Computed values

Task: estimate the r2SCAN meta-GGA result for an O atom (bonded to 1 In, 1 Ga and 1 Zn; to 1 In and 2 Ga without the defect; 2.22 Å from the defect) at an O vacancy (charge +2; the missing O was bonded to 3 In and 1 Zn; nearest metals Zn at 1.7 Å, In at 2.2 Å, In at 2.3 Å, Ga at 3.1 Å and Ga at 3.3 Å) in amorphous form of InGaZnO$_4$ (remark: not checked against measurements; a learned potential made the glass; includes a lasting rearrangement of the glass; without the cell's charged background, about 0.2 eV higher per unit of positive charge; with the core hole its sign may differ).
Answer: O 1s binding energy shift in the initial-state approximation, relative to the O mean in the pristine film -0.03 eV and initial-state chemical shift of the O 1s XPS binding energy from the same atom's defect-free value -0.07 eV